Calculated properties

SevenNet-l3i5 (machine-learned potential) gives V_O^0 (site 2 of 6) in ZrHf3O8 (#38) (24-atom cell, from the pure elements) a defect formation energy of 6.06 eV.

PET-MAD-S 1.6 (machine-learned potential) gives a neutral S-on-Ge antisite in HfZrGe2S2 (P4mm) (24-atom cell, from the pure elements) a defect formation energy of -0.11 eV.

PET-OMat-S (machine-learned potential) gives Mo_Hf^0 in C15 Mo2Hf (24-atom cell, Mo-rich) a defect formation energy of 0.93 eV.

GGA-PBE gives a neutral Si-on-Ge antisite (site 2 of 2) in GeSi4 (R3m) (40-atom cell, Si-rich) (remark: doubtful: it includes the strain energy of another functional's geometry) a defect formation energy of 0.01 eV.

r2SCAN+rVV10 gives V_Zr^0 (site 2 of 2) in Zr2InScN4 (#160) (32-atom cell, from the pure elements) (remark: doubtful: it includes the strain energy of another functional's geometry) a defect formation energy of 3.44 eV.

MACE-MPA-0 (machine-learned potential) gives V_As^0 (site 1 of 3) in In6PAs3Sb2 (#156) (36-atom cell, from the pure elements) a defect formation energy of 0.49 eV.

GGA-PBE gives V_Sn^0 (6-fold site) in gamma-Sn3N4 (28-atom cell, N-rich) a defect formation energy of 7.44 eV.

GGA-PBEsol predicts that V_Se^0 (site 1 of 3) in a sheet of Sb4SSe5 (20-atom cell, from the pure elements) has a defect formation energy of 1.72 eV.

GGA-PBEsol gives V_O^0 (site 1 of 3) in TiSrBaO4 (#107) (35-atom cell, from the pure elements) a defect formation energy of 5.31 eV.

revPBE gives V_Ni^0 in perovskite NiKF3 (40-atom cell, from the pure elements) (remark: doubtful: it includes the strain energy of another functional's geometry) a defect formation energy of 2.08 eV.

vdW-DF predicts that a neutral Al vacancy (8-fold site) in Y3Ti3Al2C2 (P4mm) (30-atom cell, from the pure elements) (remark: doubtful: it includes the strain energy of another functional's geometry) has a defect formation energy of 3.14 eV.

GGA-PBEsol gives Au_i^0 in face-centered cubic Au (27-atom cell, from the pure elements) a defect formation energy of 6.12 eV.

GGA-PBE predicts that V_Pb^0 in SnPb (#216) (32-atom cell, Pb-rich) (remark: doubtful) has a defect formation energy of 1.23 eV.

PET-OMAD-S (machine-learned potential) gives a neutral Ti-on-Li antisite in LiTi3S6 (P-3m1) (40-atom cell, from the pure elements) (remark: doubtful: it includes the strain energy of another functional's geometry) a defect formation energy of 0.12 eV.

r²SCAN predicts that V_Ge^0 (site 2 of 3) in SnGe (#156) (24-atom cell, Ge-rich) (remark: doubtful) has a defect formation energy of 0.90 eV.

GGA-PBE predicts that V_As^0 in BiAgAsI (#160) (28-atom cell, from the pure elements) has a defect formation energy of 0.69 eV.

r²SCAN gives V_Al^0 in Al2Mg (#164) (27-atom cell, Al-rich) (remark: doubtful: it includes the strain energy of another functional's geometry) a defect formation energy of 0.84 eV.

SevenNet-0+D3(BJ) (machine-learned potential) gives V_Sn^0 in vacancy-ordered double perovskite SnCs2Cl6 (36-atom cell, from the pure elements) a defect formation energy of 6.47 eV.

MACE-MPA-0+D3(BJ) (machine-learned potential) gives V_Te^0 in Ga2TeSe (#187) (32-atom cell, from the pure elements) a defect formation energy of 2.06 eV.

PET-OMat-S (machine-learned potential) predicts that V_Sb^0 (next to 3 Al and 1 Ga) in AlGa2AsSb2 (#156) (24-atom cell, from the pure elements) has a defect formation energy of 2.85 eV.

revPBE gives Li_i^0 in SnPbSe2 (#166) (28-atom cell, from the pure elements) (remark: doubtful: it includes the strain energy of another functional's geometry) a defect formation energy of 0.00 eV.

PBEsol+D3 predicts that a neutral H interstitial in ZnTe (I-4m2) (under +1.6% of biaxial strain in the (001) plane, 32-atom cell, Te-rich) (remark: doubtful: it includes the strain energy of another functional's geometry) has a defect formation energy of 1.60 eV.

r²SCAN gives a neutral K vacancy in KCdSb (P4/nmm) (24-atom cell, from the pure elements) a defect formation energy of 1.78 eV.

r²SCAN gives H_i^0 in Mo2TaTiSi8 (#21) (24-atom cell, from the pure elements) a defect formation energy of 1.25 eV.